diamond (C), vacancy, charge -1, spin 3/2, about Td symmetry, nucleus: C with 4 C at 1.50 to 1.55 Å, 1.5 Å from the atom with the most spin, mean of 12 alike; PBEsol on HSE06 geometries; ¹³C isotropic hyperfine parameter a_iso -4.35 MHz; anisotropic ¹³C HFC A_aniso (A∥ = A_iso + 2A_aniso) 0.79 MHz; spin density integrated over the atom's Voronoi cell 0.008 electrons
the reaction IrH(PF3)4(g) + 1/2 HCOOH(g) → Ir(s) + 4 PF3(g) + 1/2 HCHO(g) + 1/2 H2O(g); r2SCAN+rVV10//rev-vdW-DF2 (remark: this method missed its lab check, putting depositions too far uphill); ΔE_elec of reaction 3.22 eV; Gibbs reaction energy at 200 °C, all gases at 1 bar each 0.32 eV; Gibbs reaction energy at 300 °C, all gases at 1 bar each -0.23 eV; Gibbs reaction energy at 400 °C, all gases at 1 bar each -0.77 eV
amorphous 5:1:3 indium-gallium-zinc oxide, O atom (bonded to 2 In and 2 Zn; 3.51 Å from the defect) at an O vacancy (charge 0; the missing O was bonded to 3 In and 1 Zn; nearest metals In at 1.7 Å, In at 1.9 Å, Zn at 2.2 Å, In at 2.7 Å and In at 3.5 Å); HSE06 on r2SCAN geometries (remark: such values missed their lab check; a learned potential made the glass); ¹⁷O quadrupole coupling constant (C_Q) -3.59 MHz
organosilicate glass (SiCOH) with one methyl group to three Si (modelled as Si30C10O55H30), reaction Si-O + H2O → Si-OH + H-O of one molecule with one Si-O bond, at one 1.62 Å bond picked for a low transition state, with the attacked Si bonded to 4 O, and the leaving O to 2 Si at an angle of 122° to the bond; r2SCAN+rVV10 (remark: this method missed its lab check on reaction energies; the glass is a bond-switching model); Gibbs free energy of reaction at 25 °C with each gas at 1 bar 0.23 eV; Gibbs free energy of reaction at 400 °C with each gas at 1 bar 0.83 eV; Gibbs free energy of reaction at 900 °C with each gas at 1 bar 1.57 eV
hydroxylated m-HfO2(-111), OH_t = 2.3 nm⁻² and OH_br = 2.3 nm⁻² (t = terminal, br = bridging), reaction O-H* + O-HfBr3* → (O)2HfBr2* + HBr (later ligand exchange; following O-H* + HfBr4 → O-HfBr3* + HBr; the grafted Hf is bonded to two O and one OH of the surface), A = 1.31 nm² per surface cell; HSE06-D3(BJ)//r2SCAN+rVV10 (remark: not checked against measurements; other bonds change too); energy of reaction to the separated products 2.63 eV; energy of reaction to the adsorbed products (desorption not included) 1.96 eV; E_des (product) 0.66 eV
wurtzite AlN, boron dopant on an aluminum site adjacent to a carbon dopant on a nitrogen site, charge-state-specific ground-state geometry; r2SCAN meta-GGA (remark: not checked against measurements); charge-state +2 relaxation volume, Fermi level pinned to the valence band edge -0.2 Å3; ΔV_rel (q = +2, EF = EC) 13.2 Å3; formation energy shift per percent of tensile biaxial (001) strain, q = +2, at EF = EV 275 meV/%; minimum ∂E_form/∂ε over orientations, uniaxial tension along [100] with lateral relaxation, charge state +2, Fermi level at Ev 67 meV/%; max. dE_f/dε over orientations (uniaxial stress ∥ [100], tensile ε > 0, q = +2, EF = E_VBM) 161 meV/%
aqueous equilibrium [Zn(SO4)(H2O)5] + SO4²⁻ ⇌ [Zn(SO4)2(H2O)4]²⁻ + H2O, ligand, in any protonation state: sulfate; ωB97M-V/SMD//B3LYP-D4 with 12 explicit outer waters (remark: this method missed its lab check; the method's mean absolute error on like measurements is 1.8 log units); log10 K_assoc at T = 25 °C 1.5; standard reaction Gibbs energy at 25 °C -8.8 kJ mol⁻¹
2L α-In2Se3 (tetrahedral sides inward, AcBbA/BcCaB → AcBbA/CaAbC sliding), biaxially strained by +1%, stacking written from the bottom layer up, anion sites capitalized; DFT-LDA (remark: not checked against measurements); single-layer 2D elastic constant C11 67.5 N/m; single-layer 2D elastic constant C12 26.7 N/m
ZrNiAl-type YPdAl, r2SCAN-relaxed structure; r2SCAN + Boltzmann transport with a constant mean free path (remark: not checked against measurements); orbital MR (B ⊥ I, Bλ = 100 T nm, three-axis average) 2.7 %; orbital MR (B ⊥ I, Bλ = 1000 T nm, three-axis average) 61 %; longitudinal Lorentz-force magnetoresistance Δρ/ρ0 (three-axis mean, B × mean free path = 100 T nm) 1.4 %; longitudinal Lorentz-force magnetoresistance Δρ/ρ0 (three-axis mean, B × mean free path = 1000 T nm) 27 %
electron-impact cracking of V(NH2)3 gas to V(NH2)2⁺ + NH2 + 2e⁻; r2SCAN-D4//ωB97X-D3(BJ) (remark: not checked against measurements); thermochemical threshold at 0 K 10.14 eV
Cu(111) (clean) vs. a-SiO2 (4.1 OH nm⁻²), initial uptake of bis(cyclopentadienyl)dimethylhafnium with no inhibitor, precursor pressure of 10 Pa; transition-state theory on r2SCAN+rVV10 (no better than guessing on published processes) (remark: this method missed its lab check on sticking probabilities; first steps on ideal surfaces, not a film's selectivity; one patch of a glass that a learned potential made; the limits are for a further step that takes 1 s or no time; the slab has a lower form; this approach missed its lab check on selectivity; uptake on Cu(111) may be too high); lower limit of log10 r_uptake(Cu(111)) − log10 r_uptake(SiO2) at 150 °C -7.4; lower limit of log10 r_uptake(Cu(111)) − log10 r_uptake(SiO2) at 250 °C -8.4; lower limit of log10 r_uptake(Cu(111)) − log10 r_uptake(SiO2) at 350 °C -7.6; upper bound for the uptake rate on Cu(111) relative to that on SiO2, as log10, at 150 °C -2.7; upper bound for the uptake rate on Cu(111) relative to that on SiO2, as log10, at 250 °C -3.2; upper bound for the uptake rate on Cu(111) relative to that on SiO2, as log10, at 350 °C -3.3
rhombohedral Al5Mo [R-3c, rhombohedral], aluminum antisite on the molybdenum site; RPBE + defect scattering theory (remark: not checked against measurements); direction-averaged residual resistivity per atomic percent in the dilute limit 68.7 μΩ cm per at.%
the gas-phase reaction TaCl → Ta + Cl; a collision-limit estimate on CCSD(T)//PBE0-D3(BJ) (remark: not checked against measurements; spin-orbit coupling is treated only roughly; a ground state's spin is unsure; a large T1 diagnostic; the program warned about an electronic state); log10 of the upper-bound first-order rate constant (s⁻¹) in the high-pressure limit at 200 °C -27.2; log10 of the upper-bound first-order rate constant (s⁻¹) in the high-pressure limit at 300 °C -19.9; log10 of the upper-bound first-order rate constant (s⁻¹) in the high-pressure limit at 400 °C -14.8
Cl atom loss from gaseous WOCl4 to form WOCl3; PBE0-D3(BJ)//ωB97X-D3(BJ) (remark: not checked against measurements); BDE(0 K) 2.94 eV
wurtzite GaN with Sc on 16.7% of the cation sites, (0001) film at -3% biaxial strain, one quasi-random Ga40Sc8N48 cell; DFT-LDA (remark: not checked against measurements); clamped static relative permittivity perpendicular to the c axis 9.86; clamped static relative permittivity along the c axis 11.12
Ni + Te system (two neutral atoms in free space), lowest electronic state found, classical scattering, repulsive part of the potential, vs. center-of-mass energy; scalar-relativistic r2SCAN (remark: not checked against measurements); diffusion cross section at 100 eV 4.31 Å²; diffusion cross section at 300 eV 2.79 Å²; diffusion cross section at 1000 eV 1.53 Å²; diffusion cross section at 3000 eV 0.811 Å²
a-InGaZnO4 (cooling rate 3 K/ps), O atom (bonded to 3 In and 1 Ga; 3.26 Å from the defect) at interstitial H (charge +1; as a hydroxyl; nearest metals Zn at 2.3 Å, In at 2.7 Å, In at 2.7 Å, In at 2.8 Å and Zn at 3.0 Å); LAK on r2SCAN geometries (remark: such values missed their lab check; a learned potential made the glass); ¹⁷O quadrupole coupling constant (C_Q) -2.88 MHz
hexagonal GaN, manganese dopant on a gallium site, charge 0, spin 2, about C3v symmetry, nucleus: N with 3 Ga at 1.92 to 1.96 Å and 1 Mn at 2.00 Å, 2.0 Å from the atom with the most spin, mean of 3 alike; r2SCAN on HSE06 geometries (remark: in a test radical the isotropic part was over 25% off the all-electron value); a_iso(¹⁴N) 3.80 MHz; ¹⁴N anisotropic hyperfine constant b (A∥ = a + 2b) -0.74 MHz
an adatom of Y on free-standing monolayer 2H-MoTe2; rev-vdW-DF2 (remark: such values missed their lab check); (+/2+) defect level above the top of the valence band -0.14 eV; (+/2+) defect level below the bottom of the conduction band 1.24 eV; ε(+2/+1) vs. vacuum -5.22 eV; (0/+) defect level above the top of the valence band 0.60 eV; (0/+) defect level below the bottom of the conduction band 0.51 eV; ε(+1/0) vs. vacuum -4.48 eV
a-In-Ga-O (cation ratio In:Ga = 2:1), 48 In atoms, pristine, quenched model 1; HSE06 on r2SCAN geometries (remark: such values missed their lab check, which had only other elements; a learned potential made the glass); all-site mean magnitude of C_Q (e²qQ/h) for ¹¹⁵In 207 MHz; mean absolute value of C_Q (e²qQ/h) for ¹¹⁵In in the 18 InO5 polyhedra 220 MHz; mean absolute value of C_Q (e²qQ/h) for ¹¹⁵In in the 27 InO6 polyhedra 197 MHz
the transition state of the gas-phase oxidative addition Ir(CH2CHCH2)(CO)2 + SiH2Cl2 → IrH(CH2CHCH2)(SiHCl2)(CO)2, singlet path; ωB97X-D3(BJ); bond-breaking Si···H distance 1.48 angstrom; breaking-bond Si-H MBO 0.88; forming Ir–Si bond length 3.08 angstrom; MBO of the forming Ir–Si bond 0.14; forming Ir–H bond length 2.29 angstrom; MBO of the forming Ir–H bond 0.06
nitrogen substituting for oxygen together with added hydrogen near the amorphous Al2O3/amorphous InGaZnO4 interface, distance from interface 1 into the amorphous InGaZnO4: 2.5 Å; HSE06 hybrid DFT (remark: one site in one model; the passivant doesn't stay bonded at the defect; this method missed its lab check); Fermi-contact term A_iso for N-14, atom of highest spin density, q = +4 32.6 MHz
gas-phase reaction SiF3(NHEt) → SiHF3 + HN=CHMe; transition-state theory on ωB97M(2)//PBE0-D3(BJ) (remark: not checked against measurements); log10 of the high-pressure-limit unimolecular rate constant k∞ in s⁻¹ at 200 °C -21.6; log10 of the high-pressure-limit unimolecular rate constant k∞ in s⁻¹ at 300 °C -15.6; log10 of the high-pressure-limit unimolecular rate constant k∞ in s⁻¹ at 400 °C -11.3
amorphous 5:1:6 indium-gallium-zinc oxide, 36 Zn atoms, pristine, quenched model 1; HSE06 on r2SCAN geometries (remark: such values missed their lab check; a learned potential made the glass); mean absolute C_Q(⁶⁷Zn) (all sites) 21.0 MHz; ⁶⁷Zn QCC C_Q (mean magnitude over the 23 atoms with oxygen coordination number 4) 19.5 MHz; ⁶⁷Zn QCC C_Q (mean magnitude over the 11 atoms with oxygen coordination number 5) 18.5 MHz